## argutite (GeO2), (100) slab, 11.1 Å film
rigid-ion Morse (force field) results
surface energy γ: 2.10 J/m²

## Hf2S3Se in Cm, No. 8, freestanding sheet, 3 layers
MACE-MPA-0+D3(BJ) (machine-learned potential) results
cleavage energy: 0.42 J/m²

## GeSi5N8 in R-3m, No. 166, neutral missing silicon atom (4-fold site), 28-atom cell
DFT-r2SCAN results
net μ_spin per cell: 2 Bohr magnetons
largest atomic spin magnetic moment: 0.511 Bohr magnetons

## NbWS4 in P-6m2, No. 187, antimony atom occupying a niobium lattice site, 1 in 4
PBE+D3(BJ) results
energy of substitution: 4.72 eV

## Ga2NbSbO8 in Cm, No. 8, tin atom occupying a gallium lattice site (site 2 of 2), 1 in 8
DFT-PBEsol results
energy of substitution: 1.55 eV

## (100) HPbOBr surface in Pnma, No. 62, 10.9 Å film
DFT (LDA) results
remark: doubtful: the cell isn't fully relaxed
surface energy γ: 0.46 J/m²

## HfZrVN3 in P3m1, No. 156
DFT-PBE results
remark: doubtful; without LO-TO splitting
top zone-centre optical mode: 549 cm^-1

## Ti2SnO6 in C222, No. 21
DFT-r2SCAN results
remark: doubtful
hole effective mass (harmonic mean over directions): 2.748 m_e